Calculated properties

r2SCAN run on rhombohedral Hf2Zr2CuZnGa2 [R3m, no. 160], 4/4 superlattice finished: ρ = 9.367 g/cm³, mean NN distance = 2.819 Å, a-axis lattice constant = 4.659 Å, unit-cell edge length c = 45.71 Å, mean separation ⟨d⟩ between zirconium and its 8 closest neighbors = 2.865 Å, mean separation ⟨d⟩ between hafnium and its 8 closest neighbors = 2.844 Å